Computed values

formula & system & method & remark & result \\
\hline
hydroxylated ($\bar{1}$11) surface of monoclinic HfO$_2$ with terminal and bridging OH coverages of 2.3 and 2.3 nm⁻², respectively & reaction O-H* + HfCl4 → O-HfCl3* + HCl at a full inhibitor layer of (dimethylamino)trimethylsilane (bound by SiMe3(NMe2) + H* → SiC3H9* + C2H7N; 3.1 per nm²), less one molecule per cell,, cell footprint 1.31 nm² & rev-vdW-DF2//r2SCAN+rVV10 & not checked against measurements; the reference layer relaxed to a lower form & reaction energy (from the separated reactants to the separated products) -1.12 eV \\
clean (100)-oriented TiN surface & reaction [C4H9S]* + AlHMe2 → Me* + [C4H9S]AlHMe (AlHMe2 = hydridodimethylaluminium) at a full inhibitor layer of butanethiol (bound by BuSH → C4H9S* + ½ H2; 5.6 per nm²), less one molecule per cell,, surface cell area 1.78 nm², p = 10 Pa & transition-state theory on rev-vdW-DF2//r2SCAN+rVV10 & not checked against measurements; from a constrained structure, not a true saddle; other bonds change too; the products lie above the transition state; the reference layer relaxed to a lower form; the top may be a constrained point on the way into the layer; with estimated vibrations & log10 of the net rate per site in s⁻¹, ignoring competing reactions (150 °C) -7.0; log10 of the net rate per site in s⁻¹, ignoring competing reactions (250 °C) -6.1; log10 of the net rate per site in s⁻¹, ignoring competing reactions (350 °C) -5.5 \\
clean (110) facet of W & reaction Mo(NtBu)2(NMe2)2 → Mo(NtBu)2(NMe2)* + NMe2* (Mo(NtBu)2(NMe2)2 = bis(tert-butylimido)bis(dimethylamido)molybdenum) at a full inhibitor layer of aniline (bound by aniline → C6H6N* + ½ H2; 2.7 per nm²), less one molecule per cell,, cell footprint 1.48 nm² & rev-vdW-DF2//r2SCAN+rVV10 & not checked against measurements & reaction energy (from the separated reactants to the adsorbed products) -1.09 eV \\
clean (0001) facet of Ru & bis(ethylcyclopentadienyl)ruthenium adsorbed on a full inhibitor layer of chlorotrimethylsilane (bound by SiMe3Cl → SiC3H8Cl* + ½ H2; 2.5 per nm²), cell footprint 1.57 nm² & r2SCAN+rVV10 & - & shortest distance from the molecule's H to an inhibitor's Cl 2.74 Å; height of the precursor's Ru above the undisturbed layer's top heavy atom 2.5 Å; net Bader charge of the adsorbed molecule 0.00 e \\
amorphous SiO2 with 4.1 OH per nm², carrying the product of O-H* + Mo(MeCp)(CO)2(NO) → O-Mo(CO)2(NO)* + MeCpH & reaction Mo(CO)2(NO)* + H2 → MoH(CO)2(NO)* + H* (with that H on an atom that held the fragment), cell footprint 1.45 nm² & r2SCAN+rVV10 & not checked against measurements; one patch of a glass that a learned potential made; the slab has a lower form & activation barrier (from the adsorbed state) 0.98 eV; transition-state energy (relative to the separated reactants) 0.67 eV; reaction energy (from the separated reactants to the adsorbed products) 0.55 eV \\